DFT results

Formula; Symmetry; Functional; Result; experimental value
RhCd2; P4/mmm; r2SCAN meta-GGA; "density 8.76 g/cm³; energy above competing phases -65 meV/atom; states at Fermi level 0.30 per eV per atom"; -
CuFeSe2; P-42m; r2SCAN meta-GGA; "density 5.52 g/cm³; cohesive energy 3.77 eV/atom"; CuFeSe2 (eskebornite, Pm-3m): density = 5.35 g/cm³ (directly measured)
Li3Fe3Mo2O12; I-4m2; r2SCAN+U; "density 4.45 g/cm³; energy above competing phases 141 meV/atom; states at Fermi level 0.07 per eV per atom"; -
CsSc2F7; Cmcm; r2SCAN+rVV10; "density 3.27 g/cm³; energy above competing phases 42 meV/atom; cohesive energy 5.60 eV/atom"; -
As; I4/mmm; DFT (PBE); "density 5.57 g/cm³; energy above competing phases 111 meV/atom; cohesive energy 2.86 eV/atom; states at Fermi level 0.43 per eV per atom"; "As (R-3m): cohesive energy = 302.5 kJ/mol (enthalpy of atomisation); As (α, R-3m): density = 5.727 g/cm³ (293 K)"
RuOF3; C2; r2SCAN meta-GGA; "density 4.68 g/cm³; energy above competing phases -20 meV/atom; cohesive energy 4.06 eV/atom"; -
PtGeS; Pca21; DFT (PBE); "density 9.50 g/cm³; energy above competing phases -172 meV/atom; cohesive energy 4.70 eV/atom"; -
ordered YBr0.5Cl2.5; Amm2; r2SCAN+rVV10; "density 2.90 g/cm³; energy above competing phases 99 meV/atom; cohesive energy 4.59 eV/atom"; -
Th3Au4; R-3; r2SCAN meta-GGA; "density 14.26 g/cm³; energy above competing phases 0 meV/atom; cohesive energy 5.22 eV/atom; states at Fermi level 0.89 per eV per atom"; -
Sm2Tc2O6N; I41md; r2SCAN meta-GGA; "density 7.23 g/cm³; states at Fermi level 0.074 per eV per atom"; -
Ba2Mn3As2Te2; P-4m2; r2SCAN meta-GGA; "density 5.52 g/cm³; cohesive energy 3.77 eV/atom"; -
NaIO3; Cc; r2SCAN+rVV10; "density 4.28 g/cm³; cohesive energy 3.20 eV/atom"; NaIO3 (orthorhombic, Pnma): density = 4.277 g/cm³
NaLi2YP2; P-3m1; DFT (PBEsol); density 3.02 g/cm³; -
ZrNiGa; P-62m; r2SCAN meta-GGA; "density 7.82 g/cm³; energy above competing phases -45 meV/atom; cohesive energy 5.09 eV/atom; states at Fermi level 0.29 per eV per atom"; -
KNaCrN2; P-1; r2SCAN meta-GGA; "density 3.15 g/cm³; energy above competing phases 20 meV/atom; cohesive energy 3.46 eV/atom"; -
Ba2IrCuGe2; P21; DFT (PBE); "density 7.22 g/cm³; energy above competing phases -33 meV/atom; cohesive energy 4.20 eV/atom; states at Fermi level 0.25 per eV per atom"; -